First-principles data

r2SCAN+rVV10 run on barium indium germanide BaInGe5 (Cmc21) finished: magnetic moment = 0.0 μB/atom
r2SCAN run on lutetium thorium sulfide LuThS2 (R-3m) finished: magnetic moment = 0.0 μB/atom
PBEsol run on Sr2Ge2TeO9 (I222) finished: magnetic moment = 0.0 μB/atom
r2SCAN run on strontium nickel germanide SrNi2Ge2 (I4/mmm) finished: magnetic moment = 0.0 μB/atom